DFT results

Calculations on an In atom (neighbours O at 2.02, 2.05, 2.13, 2.14 and 2.62 Å; nearest metal Zn at 3.08 Å; 2.41 Å from the defect) at an O vacancy (charge +2; the missing O was bonded to 3 In and 1 Zn; nearest metals In at 2.2 Å, In at 2.4 Å, In at 2.8 Å, In at 3.3 Å and Zn at 3.5 Å) in low-density a-InGaZnO4 (ρ = 5.53 g/cm³) with r2SCAN ΔSCF (remark: not checked against measurements; a learned potential made the glass; includes a lasting rearrangement of the glass; without the cell's charged background, about 0.2 eV higher per unit of positive charge) yield a core-level In 3d binding-energy shift (relative to its element's mean in the defect-free film) of 0.16 eV.